| compound | symmetry | system | functional | average nearest-neighbor distance [Å] | distance between the top and bottom atomic planes of the slab [Å] | shortest interatomic distance [Å] |
|---|---|---|---|---|---|---|
| Ag<sub>3</sub>Rh<sub>2</sub>Mg<sub>4</sub> | P-3m1 | (10-10) face, 3.8 Å slab | r2SCAN | 2.594 | 3.395 | 2.525 |